First-principles data

- CdMnGeO4 in Pnma: r2SCAN+U+rVV10 energy relative to competing phases 15 meV atom⁻¹
- rubidium hexafluorogermanate in Cc: r2SCAN energy relative to competing phases 177 meV atom⁻¹
- SnInCuGeAs$_{4}$ in I-4: r2SCAN energy relative to competing phases 14 meV atom⁻¹, density of states at the Fermi level 0.05 per eV per atom
- AlTi3O6 in P2/c: r2SCAN energy relative to competing phases 36 meV atom⁻¹, density of states at the Fermi level 0.15 per eV per atom
- Y$_{2}$Sr$_{3}$Sb$_{4}$ in R3: r2SCAN energy relative to competing phases 77 meV atom⁻¹
- C$_{3}$Sb$_{5}$As in P-3: r2SCAN+rVV10 energy relative to competing phases 16 meV atom⁻¹, density of states at the Fermi level 0.09 per eV per atom
- PdScB in Pmmm: r2SCAN energy relative to competing phases 90 meV atom⁻¹
- Nb$_{2}$SrO$_{5}$ in P2/m: r2SCAN energy relative to competing phases 22 meV atom⁻¹, cohesive energy 6.61 eV/atom, density of states at the Fermi level 0.20 per eV per atom
- TiV2O6 in C2/m: r2SCAN+U energy relative to competing phases 7 meV atom⁻¹
- MgLi$_{2}$As$_{2}$ in R-3m: r2SCAN+rVV10 energy relative to competing phases 102 meV atom⁻¹, density of states at the Fermi level 0.01 per eV per atom
- Rh$_{5}$InFe$_{6}$O$_{18}$ in P3: r2SCAN+U energy relative to competing phases 26 meV atom⁻¹
- SnTl$_{2}$ZnSr$_{2}$ in P3m1: r2SCAN energy relative to competing phases 55 meV atom⁻¹, density of states at the Fermi level 0.14 per eV per atom
- Mn$_{6}$TaTi in Pmm2: r2SCAN energy relative to competing phases 67 meV atom⁻¹, density of states at the Fermi level 0.40 per eV per atom
- VBiSiO$_{6}$ in Pc: r2SCAN+rVV10 energy relative to competing phases 49 meV atom⁻¹, cohesive energy 5.68 eV/atom
- Pt2CuGa in Pmmn: r2SCAN (remark: with spin-orbit coupling) energy relative to competing phases 43 meV atom⁻¹
- Zr2AlSb2 in P1: r2SCAN+rVV10 energy relative to competing phases 51 meV atom⁻¹, cohesive energy 4.93 eV/atom, density of states at the Fermi level 0.38 per eV per atom
- InGe$_{3}$N$_{5}$ in P2$_{1}$: r2SCAN energy relative to competing phases 120 meV atom⁻¹, cohesive energy 4.25 eV/atom